{"formula": "m-zirconium(IV) oxide", "case": "O_i-Hf_Zr complex, charge -1, spin 1/2, about C1 symmetry, nucleus: Zr with 8 O at 2.07 to 2.33 Å, 2.11 Å from the atom with the most spin", "xc": "HSE06", "remark": "this charge is never the stable one; the isotropic part lacks core polarization", "⁹¹Zr dipolar hyperfine term T (A∥ = a_iso + 2T) [MHz]": 0.37}